Simulation summary

compound & space group & case & method & remark & result \\
\hline
O-deficient site (V_O) with 2 H added, close to the a-HfO$_{2}$/a-Al$_{2}$O$_{3}$ interface & - & in the amorphous Al$_{2}$O$_{3}$, 0.1 Å away from interface 1 & HSE06 hybrid DFT & one site in one model; a nearby site is lower; a lower state of another sort isn't counted; not checked against measurements & E$_{b}$ relative to 2 free H atoms (positive if bound), at fixed charge q = +1 4.35 eV \\
GaEt3 adsorbed on bare hexagonal La2O3(0001) & - & undissociated, 0.83 molecules/nm² & r2SCAN+rVV10 & - & adsorbate charge state from Bader charge analysis (net charge, electron gain negative) -0.13 e; adsorption-induced vacuum level shift 0.29 eV \\
amorphous Ga-Zn oxide (Ga:Zn = 2:1) & - & 96 O atoms, defect-free, quenched sample 5 & HSE06 on r2SCAN geometries & such values missed their lab check; a learned potential made the glass & avg. ¹⁷O QCC magnitude (C_Q, all sites) 4.78 MHz; ⟨abs(C_Q)⟩ of ¹⁷O over the 76 sites with 3 metal–O bonds each 5.23 MHz; ⟨abs(C_Q)⟩ of ¹⁷O over the 20 sites with 4 metal–O bonds each 3.05 MHz \\
rutile GeO2 & P42/mnm & Tc on Ge's site, net spin 2 μB at charge +1 and 3 μB at charge 0 & DD-r2SCAN + one-dimensional multiphonon theory with HSE06 coupling & depends on where the coupling is taken; such values missed their lab check badly, and real capture can be far faster & hole trapping cross-section at 300 K, direct multiphonon mechanism, trap charge 0 before capture 6.9e-20 cm² \\
Si–O bond cleavage in Si(CH$_{2}$CH$_{2}$CF$_{3}$)(CH$_{3}$)$_{2}$-OSiH$_{3}$ (silylated oxide or low-k film cluster model) by OH⁻ in aqueous solution & - & extra explicit waters: 3, etchant: 1 M, mechanism: associative & PBE0-D3(BJ)/SMD//B3LYP-D4 & this method missed its lab check; the change with temperature is unreliable & common logarithm of the transition-state theory (TST) rate per bond per second in 1 molar etchant at 80 °C -0.4 \\
SiH2(NEt2)2 adsorbed on bare β-Si3N4(0001) & - & coverage 0.67 per nm², reacted: split into SiC8H21N2 (on N and Si) and H (on Si), 1 Si-H bond opened & RPBE-D3//r2SCAN+rVV10 & not checked against measurements; the surface is metastable, as it has a lower form; other products may be lower & ΔE$_{ads}$, reactive, from the gas phase (exothermic < 0) -4.68 eV \\
wurtzite AlN & P63mc & Ge on Al's site next to S on N's site, charge +1, spin 1/2, about Cs symmetry, nucleus: N with 3 Al at 1.88 to 1.92 Å and 1 Ge at 1.90 Å, 1.9 Å from the atom with the most spin, mean of 2 alike & r2SCAN on HSE06 geometries & this charge is never the stable one; in a test radical the isotropic part was over 25% off the all-electron value & isotropic ¹⁴N hfcc 52.0 MHz; nitrogen-14 anisotropic hyperfine parameter (A∥ − a)/2 6.26 MHz \\
subsurface interstitial O under the stepped Rh(211) surface & - & the most weakly bound atom of an adsorbed layer of 5.6 O atoms/nm² (4 per cell), with the others left on the surface, most stable site up to 2.15 Å deep & rev-vdW-DF2 & this method missed its lab check on pure metals & energy with respect to surface-adsorbed O 1.99 eV \\
AlRu & Pm$\bar{3}$m & C-N interstitial pair, CsCl type structure, 108-site supercell, 3.02 Å apart, sharing 2 host neighbours, C beside 2 Al and 4 Ru, N beside 2 Al and 4 Ru & PBEsol on rescaled r2SCAN geometries & not checked against measurements & binding energy (positive for attraction) -0.143 eV \\
CH$_{3}$CH(CH$_{3}$)OH* → CH$_{3}$C(CH$_{3}$)OH* + H* on Ir(111) with 2.5 Me-amd per nm² & - & 1.61 nm² cell, Me-amd: N,N'-dimethylacetamidinate & RPBE//rev-vdW-DF2 & the reactant is unbound in this method, so this means little & E$_{a}$ from the adsorbed reactant 1.59 eV \\
clean GaAs (110) & - & reaction Si2H6(g) → SiH3* + SiH3* (dissociative adsorption; SiH3 goes to the Ga atom and SiH3 to the As atom) at two bonded surface atoms (bare Ga and bare As), 1.35 nm² surface cell & transition-state theory on r2SCAN+rVV10 & this method missed its lab check on barriers & log10(rate/s⁻¹) per free site from the gas at 1 Torr, 400 °C -4.6; log10(rate/s⁻¹) per free site from the gas at 1 Torr, 550 °C -3.4; log10(rate/s⁻¹) per free site from the gas at 1 Torr, 700 °C -2.6; log₁₀ of the first-order rate constant for reaction from the adsorbed state, in s⁻¹, at 400 °C 2.8; log₁₀ of the first-order rate constant for reaction from the adsorbed state, in s⁻¹, at 550 °C 4.5; log₁₀ of the first-order rate constant for reaction from the adsorbed state, in s⁻¹, at 700 °C 5.6 \\
thermal ALD of Co on Co(0001) from Co(iPr-amd)2, then SiH(CH3)3 & - & doses: 10 Pa for 2 s then 100 Pa for 10 s, with 5 s purges, iPr-amd: N,N'-diisopropylacetamidinate & a mean-field microkinetic model on RPBE//rev-vdW-DF2 (worse than guessing on published processes) & this model missed its lab check; the precursor already loosens a ligand as it lands; the model has no sink for the precursor's carbon, so any that stays limits growth; the precursor may be bound too weakly, as this method favours another spin; saturation is unsure, as dense layers rebuild the surface; no growth of Co, with solid C favoured; that may be false, as this functional puts deposition too far uphill & net Co GPC at 100 °C 0.00 atoms/nm²; net Co GPC at 200 °C 0.00 atoms/nm²; net Co GPC at 300 °C 0.00 atoms/nm²; net Co GPC at 400 °C 0.00 atoms/nm² \\
amorphous indium zinc oxide with an atomic In:Zn ratio of 1:1 & - & O atom (bonded to 1 In and 2 Zn; 3.85 Å from the defect) at an O vacancy holding one H (charge +1; as H on metal; the missing O was bonded to 1 In and 2 Zn; nearest metals Zn at 1.7 Å, Zn at 1.9 Å, In at 2.2 Å, Zn at 3.3 Å and Zn at 3.5 Å) & LAK on r2SCAN geometries & such values missed their lab check; a learned potential made the glass & ¹⁷O NMR quadrupolar coupling parameter C_Q 4.86 MHz \\
MgO & Fm-3m & Ga on Mg's site next to Ti on Mg's site, charge 0, spin 1/2, about C2v symmetry, nucleus: O with 1 Ga at 2.08 Å and 5 Mg at 2.12 to 2.15 Å, 4.35 Å from the atom with the most spin, mean of 2 alike & PBEsol on HSE06 geometries & this charge is never the stable one & isotropic hyperfine parameter a for ¹⁷O 11.5 MHz; anisotropic ¹⁷O hyperfine coupling constant b (A∥ = a + 2b) 1.08 MHz; quadrupolar coupling constant χ of oxygen-17 -1.91 MHz; net spin within the atom's Voronoi cell -0.009 electrons \\
amorphous InGaZnO4 (cooled at 3 K/ps) & - & O atom (bonded to 3 In and 1 Ga; 3.21 Å from the defect) at interstitial H (charge -1; as H on metal; nearest metals In at 1.8 Å, Zn at 2.5 Å, Ga at 2.9 Å, In at 3.1 Å and Ga at 3.1 Å) & LAK on r2SCAN geometries & such values missed their lab check; a learned potential made the glass; usually not the lowest form at this charge; includes a lasting rearrangement of the glass & ¹⁷O NMR quadrupolar coupling parameter C_Q 2.16 MHz \\
amorphous indium gallium oxide with an atomic In:Ga ratio of 1:5 & - & O atom (neighbours Ga at 1.89 Å (which has 4 O), Ga at 1.92 Å (4 O), In at 2.25 Å (5 O), In at 2.53 Å (5 O); 2.51 Å from the defect) at an O vacancy (charge +2; the missing O was bonded to 1 In and 3 Ga; nearest metals In at 2.0 Å, Ga at 2.2 Å, Ga at 2.4 Å, Ga at 2.8 Å and Ga at 3.3 Å), 1 eV line broadening, absolute energy scale set by the measured peak of ZnO & r2SCAN with half a core hole & such values missed their lab check; a learned potential made the glass; includes a lasting rearrangement of the glass & E$_{onset}$ (O K-edge, σ = 0.25 Mb) 532.22 eV; normalized first moment of the O K-edge XAS spectrum over 528–548 eV 538.73 eV; E$_{peak}$ (O K-edge XAS, peak 1 of 4) 533.9 eV; energy position of oxygen K-edge XANES peak 2 of 4 537.1 eV; O K-edge XAS peak energy E$_{peak}$ (3rd of 4) 539.9 eV; O K-edge XAS peak position (4th of 4 peaks) 542.4 eV \\
gas-phase protolysis Ru(MeCp)2 + N2H4 → Ru(NH2NH)(MeCp) + MeCpH & - & MeCpH: 1-methylcyclopentadiene & ωB97M-V//ωB97X-D3(BJ) & - & κ$_{Eckart}$ (highest TS, 100 °C) 1; κ$_{Eckart}$ (highest TS, 200 °C) 1; κ$_{Eckart}$ (highest TS, 300 °C) 1; κ$_{Eckart}$ (highest TS, 400 °C) 1 \\
ferroelectric o-phase (Pca21) Hf$_{0.5}$Zr$_{0.5}$O$_{2}$ (001) layer between two grounded W (110) contacts & - & 8 cation planes thick, ordered alloy, bcc W strained to fit the film, abrupt single-domain model, polarization counted from cubic fluorite, with Ta in place of the metal of the electrode's first plane at its top interface, polarized toward the top interface, at the interface that the polarization points away from & r2SCAN+rVV10 & not checked against measurements & number of contacts per unit area between film O and electrode W atoms 18.9 per nm²; min. contact length (film O to electrode W) 2.07 Å; mean contact distance between the film's oxygen and the electrode's tungsten atoms 2.18 Å; number of contacts per unit area between film Zr and electrode W atoms 13.9 per nm²; min. contact length (film Zr to electrode W) 2.93 Å; mean contact distance between the film's zirconium and the electrode's tungsten atoms 3.40 Å \\
α-cristobalite SiO2(101) with 4.9 single silanols per nm² & - & band of the O-H stretch of weakly hydrogen-bonded OH bonded to Si (one mode per cell) at the reacting site before the step O-MoCl4* + H2O → O-MoCl3(OH)* + HCl (earlier: MoCl5 binds at O-H and loses Cl as HCl), 1.6 nm² cell & DFT (PBEsol) & not checked against measurements & IR band intensity per simulation cell (electric field along the surface normal) 3.4 km/mol \\
zincblende BN & - & Si$_\text{B}$–V$_\text{N}$ center, q = +1, S = 1/2, approximate Cs symmetry & PBEsol on HSE06 geometries & - & summed spin population Σρ(B) 0.62 electrons; summed spin population Σρ(N) 0.21 electrons; summed spin population Σρ(Si) 0.17 electrons \\
wurtzite GaN & P6$_{3}$mc & B$_\text{Ga}$–N$_\text{i}$ center, charge +2, Cs symmetry, local vibrational mode: the 3rd highest of 11 & PBEsol at r2SCAN's lattice & - & harmonic frequency 967 cm^-1 \\
Zn substituted for Cu at the (211) twin boundary of the θ phase CuAl$_{2}$ & - & 1.36 solute atoms/nm² & r2SCAN + Landauer transport & this method missed its lab check on pure metals' clean boundaries; may include another fault beside the boundary; may not be converged & RA_doped − RA_clean 0.007 fΩ m²; specific resistance 0.921 fΩ m²; mean electron reflectivity 46.7 %; specific Landauer conductance (per unit area) 0.5069 ×10¹⁵ S/m² \\
HfO$_{2}$/SiO$_{2}$ gate stack on Si$_{0.5}$Ge$_{0.5}$(001) biaxially strained to Si & - & Si atom (bonded to 1 O at 1.70 Å, 1 Si at 2.42 Å and 1 Ge at 2.47 Å; 0.0 Å from the defect's centre; at the Si0.5Ge0.5/SiO2 interface at the channel's lower face) at a Si dangling bond (backed by one Ge, one O and one Si) (charge -1; at the Si0.5Ge0.5/SiO2 interface at the channel's lower face) in a stack & r2SCAN ΔSCF on HSE06 geometries & atoms' shifts narrowly missed their lab check; one small model of the interface; the alloy is an ordered stand-in; the frozen core made Si's shifts 12% too large in test molecules & ΔE$_{B}$(Si 2p) with respect to the mean E$_{B}$ inside the Si$_{0.5}$Ge$_{0.5}$ without the defect -0.43 eV \\
ordered In$_{0.25}$Al$_{0.75}$P & P$\bar{4}$3m & point defect C$_\text{Al}$, alloy with ordered site occupancies & DD-RSH-CAM & this method missed its lab check & (+1/0) thermodynamic transition level above the valence band edge 1.66 eV; (+1/0) thermodynamic transition level below the conduction band edge 0.89 eV; (0/-1) thermodynamic transition level above the valence band edge 1.90 eV; (0/-1) thermodynamic transition level below the conduction band edge 0.65 eV \\